DFT results

## β-GeBr4
r²SCAN+D3(BJ) results
minimum first-shell distance around Ge: 2.280 angstrom
maximum distance from Ge to its first-shell neighbors: 2.283 angstrom